PBE gives PbHgSeTe (space group #156) a mass density of 6.506 g/cm³, a ⟨dNN⟩ of 2.841 Å, a length of lattice vector a of 4.736 Å, a c-axis lattice parameter of 8.073 Å and a ⟨d⟩ from the Pb site to its 4 NNs of 3.037 Å. PBE gives α-cristobalite GeO2 (space group P41212) a mass density of 3.662 g/cm³, a ⟨dNN⟩ of 1.766 Å, a length of lattice vector a of 5.097 Å, a c-axis lattice parameter of 7.305 Å and a ⟨d⟩ from the Ge site to its 4 NNs of 1.769 Å. In experiments on GeO2 (P41212), a = 4.99, c = 7.06 Å (α-cristobalite type). In experiments on GeO2 (tetragonal, P42/mnm), the density is 6.239 g/cm³ (298 K). PBEsol gives Cd₄SeTe₃ (space group #160) (+3% biaxial strain in the (10-10) plane) an E(ε) − E(0) of 10.76 meV per atom and a mean biaxial stress (tension positive) of 1.823 GPa. r2SCAN+rVV10 gives TaReS₂Te₂ (space group #156) (+1.5% biaxial strain in the (0001) plane, other dimensions held) an electronic DOS in a window of about ±0.2 eV centered on the Fermi energy of 0.784 states/eV per atom.